Within r²SCAN, hexagonal gadolinium sesquioxide (P3̄m1) is found to have an average QTAIM charge of Gd of 2.11 e and an average QTAIM charge of O of -1.41 e. Within r²SCAN, the Ho-Co-Al compound Ho₂Co₂Al (Immm) is found to have an average QTAIM charge of Ho of 1.35 e, an average QTAIM charge of Co of -1.53 e and an average QTAIM charge of Al of 0.35 e. the Ca-Au-Sn compound Ca₃AuSn₂ (P4/mmm) was studied in r²SCAN, where its average QTAIM charge of Ca equals 1.35 e, its average QTAIM charge of Au equals -1.42 e and its average QTAIM charge of Sn equals -1.31 e. Within r²SCAN, K₂Pd(SCN)₄ (P2₁/c) is found to have an average QTAIM charge of K of 0.88 e, an average QTAIM charge of Pd of 0.42 e, an average QTAIM charge of C of 0.59 e, an average QTAIM charge of N of -1.37 e and an average QTAIM charge of S of 0.23 e. Within r²SCAN, Ca₃SiP₄ (Pnma) is found to have an average QTAIM charge of Ca of 1.44 e, an average QTAIM charge of Si of 1.90 e and an average QTAIM charge of P of -1.56 e. SrHgGa₂Cl₈ (strontium mercury gallium chloride) (R3̄) was studied in r²SCAN+rVV10, where its average QTAIM charge of Sr equals 1.66 e, its average QTAIM charge of Hg equals 0.02 e, its average QTAIM charge of Ga equals 1.67 e and its average QTAIM charge of Cl equals -0.63 e. La₆RhAu₂C (lanthanum rhodium gold carbide) (P2₁/c) was studied in r²SCAN, where its average QTAIM charge of La equals 1.28 e, its average QTAIM charge of Rh equals -1.71 e, its average QTAIM charge of Au equals -1.98 e and its average QTAIM charge of C equals -2.02 e. Rb₂BaMo₂O₈ (rubidium barium molybdenum oxide) (R3̄m) was studied in r²SCAN, where its average QTAIM charge of Rb equals 0.89 e, its average QTAIM charge of Ba equals 1.69 e, its average QTAIM charge of Mo equals 2.66 e and its average QTAIM charge of O equals -1.10 e. Within r²SCAN, the Zr-Pd-Zn compound Zr₃Pd₄Zn₄ (Immm) is found to have an average QTAIM charge of Zr of 1.39 e, an average QTAIM charge of Pd of -1.01 e and an average QTAIM charge of Zn of -0.04 e. Ba2ScAg3Sb4 (P-4m2) was studied in r²SCAN+rVV10, where its average QTAIM charge of Ba equals 1.30 e, its average QTAIM charge of Sc equals 1.46 e, its average QTAIM charge of Ag equals -0.29 e and its average QTAIM charge of Sb equals -0.80 e. Within r²SCAN, the Cu-Ag compound CuAg₈ (P3̄1m) is found to have an average QTAIM charge of Cu of 0.12 e and an average QTAIM charge of Ag of -0.02 e. Within r²SCAN, barium platinate (C2/m) is found to have an average QTAIM charge of Ba of 1.64 e, an average QTAIM charge of Pt of 1.44 e and an average QTAIM charge of O of -1.03 e.